DFT results

A surface Ru atom (bonded to 9 Ru, and to F of the adsorbate; 1.2 Å below the adsorbate-free surface's top heavy atom; one of 2 alike) beside reacted F2 (split into 2 × F (on Ru)) on Ru(0001), with a quarter layer of O in hcp hollows (2×2) (coverage 0.99 per nm²) was studied in r²SCAN on r²SCAN+rVV10 geometries (remark: other products may be lower), where its Bader charge of Ru (ground state) equals 0.33 e and its Bader charge of Ru (with the core hole, counting its charge) equals 0.00 e.